## Y4MgAg5 (space group P4/mmm)
r²SCAN results
ε1 at 633 nm: -5.6
Im(ε) at 633 nm: 10

## Pd₃ZnSb (space group P2₁/m)
r²SCAN results
N_4d(EF) of Pd in states/(eV·Pd atom): 0.26
N_3d(EF) of Zn in states/(eV·Zn atom): 0.007
N_5s(EF) of Sb in states/(eV·Sb atom): 0.11
N_5p(EF) of Sb in states/(eV·Sb atom): 0.49

## Y₂CuZn₃Ga₄ (space group P4̄m2)
r²SCAN results
Drude plasma energy ħΩ_p: 5.23 eV
rms band velocity at the Fermi level: 7.86 ×10⁵ m/s
resistivity–mean free path product (ρλ): 14.8 ×10⁻¹⁶ Ω m²
smallest principal plasma frequency: 4.91 eV
maximum Drude plasma frequency: 5.39 eV
ρ × λ (best axis): 13.9 ×10⁻¹⁶ Ω m²

## Cs₂RbBiCl₆ (space group P2₁/c)
r²SCAN+rVV10 results
mean Bader charge on cesium atoms: 0.88 e
mean Bader charge on rubidium atoms: 0.86 e
mean Bader charge on bismuth atoms: 1.77 e
mean Bader charge on chlorine atoms: -0.73 e

## Nb₇S₈ (space group P3m1)
r²SCAN results
ε1 at 633 nm: 7.8
Im(ε) at 633 nm: 16

## C12H13Br2OP (space group Cc)
r²SCAN+rVV10 shifted to the HSE06 gap results
direct absorption onset at α = 1 μm⁻¹: 4.53 eV
calculated blueshift of the absorption onset from the bandgap: 0.00 eV
direct absorption onset at α = 10 μm⁻¹: 4.58 eV
absorption coefficient at 589 nm from direct transitions: 0.00 per μm
ideal solar cell efficiency for a 0.5 μm thick absorber with direct absorption only: 0.0 %

## Pt₅CdGe (space group P4/mmm)
r²SCAN results
interband imaginary permittivity ε″ at 3 eV: 12
interband imaginary permittivity ε″ at 5 eV: 6.2

## C₂₀H₂₄Cl₆Sn₂ (space group P1̄)
r²SCAN+rVV10 results
3p orbital population per Cl atom (occupied states): 5.4
occupied Cl 3p band center relative to the valence band maximum: -3.23 eV

## thallium tetrachlorogallate (space group Pnma)
r²SCAN+rVV10 shifted to the HSE06 gap results
direct absorption onset at α = 1 μm⁻¹: 5.58 eV
calculated blueshift of the absorption onset from the bandgap: 0.16 eV
direct absorption onset at α = 10 μm⁻¹: 5.89 eV
absorption coefficient at 589 nm from direct transitions: 0.00 per μm
ideal solar cell efficiency for a 0.5 μm thick absorber with direct absorption only: 0.0 %

## Na₂AlCrO₄ (space group P2/m)
r²SCAN+U results
E_above_hull: 18 meV per atom
theoretical density: 4.01 g/cm³

## SrAu₅Al (space group I4̄m2)
r²SCAN results
absolute value of eQV_zz/h at the aluminum nucleus: 4.53 MHz
highest-frequency Al NQR line: 1.36 MHz

## Fe₂CrSe₄ (space group P1̄)
r²SCAN + spin-orbit coupling results
magnetocrystalline anisotropy constant: 0.59 MJ/m³
magneto-crystalline anisotropy energy E_MCA: 0.17 meV per magnetic atom